DFT results

At the r²SCAN level, Ca8RhZn2 (C2/m, no. 12) shows a mean Bader charge (Ca) of 1.13 e, a mean Bader charge (Rh) of -3.58 e and a mean Bader charge (Zn) of -2.75 e. At the r2SCAN+rVV10 level, Y6As2TeSe3 (C2/m) (remark: metallic, and in good metals electrons carry most of the heat) shows a bulk over shear modulus of 1.66, a longitudinal sound speed of 4.95 km/s, a transverse sound speed of 2.86 km/s, a mean sound speed of 3.17 km/s, a Debye temperature of 324 K and a minimum lattice thermal conductivity of 0.70 W/(m K). At the HSE06 level, Bi3Te2Se (P-3m1, no. 164) shows a calculated band gap with spin-orbit coupling of 0.00 eV. At the r²SCAN level, Zn6Sb (P4/mmm, no. 123) shows a states at Fermi level with spin-orbit coupling of 0.32 per eV per atom. At the r²SCAN level, Ba2CuIn3 (Cm, no. 8) shows a field gradient Vzz (Cu) of 2.19 ×10²¹ V/m², a field gradient's asymmetry (Cu) of 0.25, a quadrupole coupling size (Cu) of 11.7 MHz and a highest NQR line (Cu) of 5.89 MHz. According to r²SCAN, Ti2Ta3Si4 (P21/c, no. 14) has a colour CIELAB (L*) of 76, a colour CIELAB (a*) of 1, a colour CIELAB (b*) of 3 and a colour CIELAB (C*) of 3. According to r2SCAN+rVV10 shifted to the HSE06 gap, K2CrHf2Se6 (C2/m, no. 12) has a refractive index at long wavelengths of 2.67, an electronic permittivity of 7.13, a birefringence at long wavelengths of 0.708, a birefringence at 589 nm of 1.883, an onset of direct absorption at 1 per μm of 1.38 eV and a calculated onset above band gap of 0.11 eV. According to r²SCAN, TiTaRh (Cmcm, no. 63) has a reflectance (450 nm) of 54 %, a reflectance (550 nm) of 59 %, a reflectance (633 nm) of 60 % and a reflectance (650 nm) of 60 %. According to r²SCAN, RbSm2CuS4 (Cmcm, no. 63) has a quadrupole coupling size (Cu) of 13.3 MHz and a highest NQR line (Cu) of 7.08 MHz. According to r²SCAN, BaCaPtSi3 (Fmmm, no. 69) has a reflectance (450 nm) of 37 %, a reflectance (550 nm) of 37 %, a reflectance (633 nm) of 38 % and a reflectance (650 nm) of 39 %. At the r2SCAN+U level, BiCo(PO4)2 (P-3m1) shows a nearest neighbours (P–O) of 1.52 Å, a nearest neighbours (Co–O) of 1.97 Å and a nearest neighbours (Bi–O) of 2.49 Å. According to r2SCAN+rVV10, La4Sb2O (I4/mmm, no. 139) has an elastic constant (C11) of 141 GPa, an elastic constant (C12) of 50.3 GPa, an elastic constant (C13) of 43.9 GPa, an elastic constant (C33) of 90.6 GPa, an elastic constant (C44) of 23.5 GPa and an elastic constant (C66) of 43.4 GPa. According to r2SCAN+U+rVV10 shifted to the HSE06 gap, Ca2PbVCl8 (P2/m) has an onset of direct absorption at 1 per μm of 4.53 eV, a calculated onset above band gap of 0.83 eV, an onset of direct absorption at 10 per μm of 5.65 eV, a direct absorption at 589 nm of 0.00 per μm and an efficiency of an ideal solar cell 0.5 μm thick by direct absorption of 0.1 %. According to r²SCAN, TiTaMn2Ir2Al2 (P-4m2, no. 115) has a volume of 13.8 Å³/atom. At the r²SCAN level, BaInTaO5 (C2/c, no. 15) (remark: elastically unstable) shows an elastic constant (C11) of 135 GPa, an elastic constant (C12) of 70.5 GPa, an elastic constant (C13) of 74.6 GPa, an elastic constant (C22) of 195 GPa, an elastic constant (C23) of 87.1 GPa and an elastic constant (C33) of 223 GPa. At the r2SCAN+rVV10 level, RbLaCdSe3 (Cmcm, no. 63) shows a mean Bader basin volume (Rb) of 29.1 Å³, a mean Bader basin volume (La) of 21.9 Å³, a mean Bader basin volume (Cd) of 20.7 Å³ and a mean Bader basin volume (Se) of 39.4 Å³.